Calculated properties

formula, symmetry, theory, K0 [GPa]
HfTi4N5, I4/mmm, PBEsol, 289
NbPt6Ga, P4/mmm, PET-OMat-S (machine-learned potential), 218
MgIrRhAl, F-43m, PET-OMat-S (machine-learned potential), 170
TaNi4, I4/m, EAM (force field), 208